DFT results

With vdW-DF-cx, we obtain for a freestanding sheet of GeZrBi$_2$Br$_2$ a work function of 4.42 eV.
Calculations on a sheet of ZrTiSe2Te2 with HSE (remark: doubtful: this k-mesh is coarse for a metal) yield a work function of 4.71 eV.